crystal & symmetry & system & method & remark & result \\
\hline
a shorted capacitor of polar (Pca21) Hf0.5Zr0.5O2 (001) between W(110) electrodes & - & 8 cation planes thick, ordered alloy, bcc W strained to fit the film, single domain, polarization counted from cubic fluorite, with Si in place of all the outermost cations at its top interface & r2SCAN+rVV10 & not checked against measurements; an interface reacted; such voltages were far off in lab checks, mostly with the wrong sign & built-in voltage Vbi (top minus bottom electron barrier, D = 0) -0.15 V \\
ZnO & - & silver atom occupying a zinc lattice site paired with a nitrogen atom occupying an oxygen lattice site (Ag_Zn–N_O), charge +3, spin 1/2, about Cs symmetry, nucleus: N with 1 O at 1.23 Å and 1 Ag at 2.04 Å, part of the defect and with the most spin & r2SCAN on HSE06 geometries & - & ¹⁴N nuclear quadrupole coupling constant 3.48 MHz; net spin within the atom's Voronoi cell 0.743 electrons \\
a-SiO2 slab with a trimethylsilyloxy surface density of 2.1/nm² and a surface OH density of 2.1/nm² & - & etch step (*O)3Si(OH) + HF(g) + NH3(g) → (*O)3SiF + H2O(g) + NH3(g) (HF replacing OH, with NH3 as the proton's relay), at the Si that starts bonded to O at 1.60, O at 1.61, O at 1.62 and O at 1.65 Å, whose 1.62 Å bond breaks, 1.45 nm² cell & r2SCAN+rVV10 & one patch of a glass that a learned potential made; one site of one small amorphous model & highest occupied level of the slab relative to the vacuum level before reaction -7.00 eV; energy of the lowest unoccupied state of the initial slab, referenced to vacuum -1.40 eV; top of the slab's occupied states relative to vacuum at the end of the step, with any evolved gas removed -6.83 eV; E_LUMO − E_vac of the slab (after the step, any gaseous product desorbed) -1.26 eV \\
amorphous oxide with a metal composition of In:Ga:Zn = 2:1:2 & - & In atom (bonded to 5 O; 3.86 Å from the defect) at interstitial H (charge -1; as a hydroxyl; nearest metals Ga at 2.3 Å, Ga at 2.5 Å, Ga at 2.6 Å, Zn at 2.6 Å and In at 2.6 Å) & HSE06 on r2SCAN geometries & such values missed their lab check, which had only other elements; a learned potential made the glass; metals trap two of the electrons, and in HSE06 such forms are almost never as stable as charge +1; includes a lasting rearrangement of the glass; the sign means little, as η is near 1 & ¹¹⁵In C_Q -172 MHz \\
clean α-Al2O3(0001) & - & Ga atom (bonded to 3 Cl, and to 3 O of the surface) of intact adsorbed GaCl3, coverage 0.73 per nm² & r2SCAN ΔSCF on r2SCAN+rVV10 geometries & its lab check passed, but had no case like this; its calibration, in a metal, may not carry over & BE(Ga 2p3/2) relative to E_vac of the surface prior to adsorption (single-line experimental calibration) 1124.03 eV \\
splitting of CCHCHCC* into co-products CHCC* and CHC* on the (111) face of copper & - & - & harmonic transition-state theory on r2SCAN+rVV10//rev-vdW-DF2 & the same calculation in rev-vdW-DF2 missed its lab check on barriers & lg(k_fwd/s⁻¹) at 200 °C -5.7; lg(k_fwd/s⁻¹) at 300 °C -2.3; lg(k_fwd/s⁻¹) at 400 °C 0.0; 300 °C reverse rate constant per site at unit coverages, log10(k/s⁻¹) 6.4 \\
amorphous oxide with a metal composition of In:Ga:Zn = 3:1:1 & - & O atom (bonded to 3 In and 1 Ga; 3.48 Å from the defect) at an O vacancy with one H 2.8 Å away (charge -1; as H on metal; the missing O was bonded to 3 In and 1 Ga; the metals nearest to the vacant site are Ga at 1.4 Å, In at 2.0 Å, In at 2.5 Å, In at 3.6 Å and Ga at 3.9 Å) & LAK on r2SCAN geometries & such values missed their lab check; a learned potential made the glass; metals trap two of the electrons, and in HSE06 such forms are almost never as stable as charge +1 & C_Q (e²qQ/h) of ¹⁷O 1.97 MHz \\
V_Ga near the interface of Al2O3 with the (110) face of In0.5Ga0.5As & - & 5.0 Å into the In0.5Ga0.5As from interface 1, the upper (110) face of In0.5Ga0.5As against Al2O3, at a site bonded to 4 As & HSE06 hybrid DFT & one site in one model & total spin magnetization in charge state -3 0.00 Bohr magnetons; nearest As–As spacing across the vacancy for q = -3 3.56 Å \\
Si–Ge bond-breaking reaction in the etching of SiGe by aqueous OH⁻ with N(CH3)4⁺, modeled by the Si(OH)3-GeH3 cluster & - & 3 further explicit waters, etchant at 1 mol/L, its parts already together, associative path & PBE0-D3(BJ)/SMD//B3LYP-D4 & this method missed its lab check & G(reactant complex) − G(separated reactants) at 25 °C -26.1 kJ/mol; G(TS1) − G(separated reactants) for Si–O formation at 25 °C 36.3 kJ/mol; G_rel of the 1st intermediate (adduct, T = 25 °C, referenced to separated reactants) 2.6 kJ/mol; ΔG of TS2 vs. separated reactants (Si–Ge cleavage, 25 °C) 5.8 kJ/mol; Gibbs free energy of the second intermediate (bond cleaved, new group on the central atom) relative to the separated reactants at 25 °C -50.8 kJ/mol; ΔG‡ for H transfer via TS3 measured from the separated reactants at 25 °C -34.8 kJ/mol \\
OH adsorbed at 15.3 Si nm⁻² precoverage on the Ni-terminated δ-Ni2Si(100) surface (axes b<a<c) & - & 1.05 nm² cell & rev-vdW-DF2 & this method missed its lab check on clean surfaces & ΔE_form (ref. H2O(g) and H2(g)) -1.10 eV; coverage-induced change in adsorption energy from the clean surface (positive if weaker) -0.44 eV \\
amorphous oxide with a metal composition of In:Ga:Zn = 10:1:1 & - & Zn atom (neighbours O at 1.93, 1.93, 1.96 and 2.08 Å; nearest metal In at 2.95 Å; 2.21 Å from the defect) at an O vacancy (charge +2; the missing O was bonded to 3 In and 1 Zn; nearest metals In at 2.0 Å, Zn at 2.2 Å, In at 2.2 Å, In at 2.9 Å and Zn at 3.1 Å) & r2SCAN meta-GGA & not checked against measurements; a learned potential made the glass; includes a lasting rearrangement of the glass; without the cell's charged background, about 0.2 eV higher per unit of positive charge; with the core hole its sign may differ & Zn 1s BE shift (initial state only) vs. mean Zn BE of the defect-free film 0.35 eV; change in the atom's initial-state Zn 1s binding energy on introducing the defect 0.55 eV \\
bare (110) surface of rutile GeO2 & - & etch step PF3(g) → F (on 1 Ge) + PF2 (on 1 O) (PF3 breaking its P-F bond), 1.07 nm² cell & transition-state theory on rev-vdW-DF2//r2SCAN+rVV10 & not checked against measurements; sensitive to the slab's thickness & base-10 logarithm of the reaction rate in s⁻¹ per unoccupied site, starting from the gaseous reactant at 1 Torr and 25 °C -0.9; base-10 logarithm of the reaction rate in s⁻¹ per unoccupied site, starting from the gaseous reactant at 1 Torr and 250 °C -0.2; base-10 logarithm of the reaction rate in s⁻¹ per unoccupied site, starting from the gaseous reactant at 1 Torr and 600 °C 0.4; log10 of the forward rate constant (s⁻¹) at 25 °C, starting from the adsorbed reactant 3.0; log10 of the forward rate constant (s⁻¹) at 250 °C, starting from the adsorbed reactant 7.0; log10 of the forward rate constant (s⁻¹) at 600 °C, starting from the adsorbed reactant 9.1 \\
vacant N site close to the coherent, pseudomorphic Al0.25Ga0.75N/GaN(0001) interface & - & 3.5 Å into the Al0.25Ga0.75N from interface 1, the Ga face, (0001), of GaN against Al0.25Ga0.75N, total charge +1, reaction: the N vacancy + H2 → 2 H on its cations & r2SCAN meta-GGA & one path at one site in one model; the H2 is bound to the site; only H's modes are counted; not checked against measurements & ZPE correction to the forward barrier (H) -0.118 eV; zero-point energy correction to the forward activation energy, with deuterium -0.084 eV; ΔZPE of the reverse barrier with hydrogen -0.052 eV; zero-point shift of the backward barrier, ²H -0.037 eV; zero-point energy correction to the reaction energy, with hydrogen -0.066 eV; ZPE correction to the reaction energy (D) -0.047 eV \\
EtOH adsorbed on AlN(10-10), with one F on each top Al and one H on each top N & - & coverage 1.08 per nm², intact & r2SCAN+rVV10 & - & smallest H-acceptor separation among surface-donated N-H···O hydrogen bonds 2.05 Å; largest adsorption-induced change in C-O bond length 0.014 Å \\
wet-etch reaction in which aqueous HF2⁻ breaks the Ge-Ge bond of germanium modeled as a GeH2(GeH3)-GeH3 cluster & - & 4 further explicit waters, etchant at 1 mol/L, direct path with no adduct & r2SCAN-D4/SMD//B3LYP-D4 & this method missed its lab check; no saddle was found, so a constrained structure stands in for it & Gibbs free energy of the first transition state (Ge-F bond formation and Ge-Ge bond cleavage) relative to the separated reactants at 25 °C 144.1 kJ/mol \\
amorphous indium gallium oxide with an atomic In:Ga ratio of 2:1 & - & In atom (bonded to 5 O; 3.38 Å from the defect) at interstitial H (charge +1; as a hydroxyl; nearest metals Ga at 2.5 Å, In at 2.7 Å, In at 2.8 Å, Ga at 3.1 Å and In at 3.1 Å) & HSE06 on r2SCAN geometries & such values missed their lab check, which had only other elements; a learned potential made the glass; includes a lasting rearrangement of the glass & ¹¹⁵In C_Q 83 MHz \\
rhombohedral BaTiO3 & R3m & Ag on Ti's site & r2SCAN meta-GGA & - & QTAIM charge of the Ag atom with the defect in the +1 charge state 1.49 e; QTAIM charge of the Ag atom with the defect in the 0 charge state 1.37 e; QTAIM charge of the Ag atom with the defect in the -1 charge state 1.24 e; QTAIM charge of the Ag atom with the defect in the -2 charge state 1.03 e; QTAIM charge of the Ag atom with the defect in the -3 charge state 0.70 e \\
β-Si3N4(0001) with 6.0 NH2 and 6.0 NH per nm² & - & etch step (*N)2SiF2 + HF(g) + NH3(g) → (*N)SiF3 + *NH + NH3(g) (HF breaking the Si-N back bond, with NH3 as the proton's relay; once the site has reacted with 1 HF; the site also has a dative bond to *NH2), 1.50 nm² cell & r2SCAN+rVV10 & not checked against measurements & total co-adsorption energy of the two molecules in the initial state, negative for binding -1.44 eV; energy of reaction between the separated reactants and the separated products -0.74 eV; ΔE_rxn (separated reactants → adsorbed products, before desorption) -1.12 eV \\
gaseous SnCl3(OPh) & - & name: trichloro(phenoxo)tin & G0W0@ωB97X-D3(BJ)//ωB97X-D3(BJ) & - & IE of occupied level 1, numbered from the top with degenerate levels merged 8.9 eV \\
GaF3 (01-12) with one GaF3 unit added & - & reaction GaBr* + F* + HBr(g) → GaBr2* + HF(g) at the added Ga atom (originally bonded to 6 F), 2.01 nm² cell & RPBE//r2SCAN+rVV10 & not checked against measurements; a state may be metastable & ligand-uptake reaction energy -0.20 eV \\
amorphous oxide with a metal composition of In:Ga:Zn = 1:1:2 & - & O atom (bonded to 4 Zn; 2.97 Å from the defect) at an O vacancy holding two H (charge +2; as one H on metal and a hydroxyl; the missing O was bonded to 1 In, 1 Ga and 2 Zn; nearest metals Zn at 2.0 Å, Zn at 2.0 Å, In at 2.2 Å, Ga at 2.4 Å and Zn at 3.4 Å) & LAK on r2SCAN geometries & such values missed their lab check; a learned potential made the glass & C_Q (e²qQ/h) of ¹⁷O -0.82 MHz \\
SnSSe(Se-Sn-S)/ZrS2 on sliding AbC AcB → AbC BaC, SnSSe on top and its atoms listed from the bottom & - & sites lettered from the bottom, anions in capitals, strained to a common lattice & DFT-LDA & not checked against measurements & peak interlayer shear stress (AbC AcB start) 451 MPa \\
outward diffusion of S at the N-terminated ε-TaN(10-11) surface & - & 1.2 S atoms/nm², from its most stable site 2.15 to 4.3 Å deep to that on the surface & BEEF-vdW on rescaled rev-vdW-DF2 geometries & not checked against measurements; the saddle leads to a state with a displaced host atom; not the effective barrier, as the route passes a lower minimum that would trap the atom & ETS − EIS without zero-point energy 0.63 eV \\
TiN(001)/a-SiO2/TiN(001) MIM structure with 1.7 added oxygen atoms per nm² & - & Si atom (bonded to 1 H at 1.50 Å and 3 O at 1.60 to 1.71 Å; bonded to the added H; 2.6 Å into the amorphous SiO2 from the electrode's outer plane) at H on O's site (2.0 Å into the amorphous SiO2 from the electrode's outer plane) in a stack & LAK ΔSCF on r2SCAN geometries & atoms' shifts narrowly missed their lab check; one small model of the interface; the oxide's binding energies are probably too high & Si 2p BE (vs. EF, calibrated to one measured line) 103.15 eV \\
a single Sb adatom on bare β-Mo2N(001) & - & - & transition-state theory on rev-vdW-DF2 & the same calculation in r2SCAN+rVV10 missed its lab check on barriers & rate constant k_hop(25 °C) per path, easiest direction 1.2e-16 s⁻¹; rate constant k_hop(100 °C) per path, easiest direction 6.5e-11 s⁻¹; rate constant k_hop(250 °C) per path, easiest direction 0.00022 s⁻¹; rate constant k_hop(400 °C) per path, easiest direction 0.95 s⁻¹ \\
SiH4 adsorbed on a silicon-terminated C54 TiSi2(111) surface already carrying 1.7 C6H6 per square nanometer & - & 1.82 nm² cell & rev-vdW-DF2 & a pose with a barely broken bond is lower; an adsorbed state may be short-lived & sum of net atomic Bader charges over the adsorbate -0.02 e; adsorption-induced work function shift Δφ 0.02 eV; highest-frequency harmonic mode of the adsorbate 2171 cm^-1 \\
fluorinated hexagonal La2O3(0001) with F in a reconstructed form, loaded with 0.8 HF molecules per nm² & - & 1.20 nm² cell & r2SCAN+rVV10 & a rebuilt layer, which a real surface needn't reach; from a provisional projection & ICOHP averaged over the bonds from added F to its La neighbours (4 bonded, one or more over 0.6 Å higher than the F) -2.20 eV; avg. F-La ICOBI bond order (added F bonded to 4 La, ≥1 of them over 0.6 Å above it) 0.24 \\
gaseous BH(AsH3) & - & name: (arsine)hydridoboron & binary-encounter-Bethe (BEB) theory on Hartree-Fock orbitals with an ωB97M-V threshold & this method missed its lab check; a ground state's spin is unsure; a species has a lower, rearranged form & maximum total electron-impact ionization cross section 7.99 Å² \\
β-Ga2O3 & C2/m, #12 & magnesium atom occupying a gallium lattice site paired with a gallium vacancy (Mg_Ga–V_Ga), on the Ga site with 4 O neighbours at a mean 1.84 Å and the Ga site with 4 O neighbours at a mean 1.84 Å, net spin 1 μB at charge +1 and 2 μB at charge 0, in a metastable form at charge 0 & HSE06 hybrid DFT & the same atoms are lower as another defect; one charge is never the lowest (negative U); the pair isn't bound at some charges; from an extrapolated curve; such values missed their lab check & Franck–Condon shift dFC in charge state 0, from the geometry of charge state +1 4.07 eV; Huang–Rhys factor on the q = 0 potential energy surface, starting from the q = +1 structure 130 \\
an extra F atom in amorphous Ta50N32O18 & - & in one cell, at the most stable site, with nearby atoms Ta 2.05, Ta 2.08, O 2.69 Å away, without zero-point energy & r2SCAN meta-GGA & not checked against measurements; a site's energy may be too low, if the glass itself settled; a cell of the glass isn't fully settled; a most stable site has a host atom moved to another place, and a lower one may have been missed; a learned potential made the glass & solution energy per atom at the most stable site relative to F2 gas -4.47 eV \\
freestanding graphene & - & one impact of a neutral 50 eV Ar atom, incident along the normal, on a line that passes 1.10 Å from C at the top and 1.11 Å from C at the top, slab at 0 K, depths below the host's highest atom, negative above it & r2SCAN molecular dynamics & one trajectory, not a mean & slab kinetic energy at 0.8 fs 0.00 eV; slab kinetic energy at 5 fs 0.00 eV; slab kinetic energy at 9.2 fs 0.05 eV; slab kinetic energy at 13.5 fs 1.13 eV; slab kinetic energy at 16.3 fs 3.75 eV; slab kinetic energy at 19.4 fs 8.22 eV \\
hexagonal Ru & P63/mmc, #194 & Al-B pair (Al on Ru's site and interstitial B), 96-site supercell & PBEsol on rescaled r2SCAN geometries & not checked against measurements; the interaction reaches far, so further shells and periodic images may matter & binding energy of the lowest-energy configuration found (positive = attractive) 0.131 eV \\